GaInSSe (R3m)
functional: optB88-vdW
calculated E$_g$: 0.00 eV